Crystal; Symmetry; System; Functional; Electron work function [eV]
K2AgVCl6; P-3m1, trigonal; (10-10)-oriented surface, 5.9 Å film; PBEsol+SOC; 4.53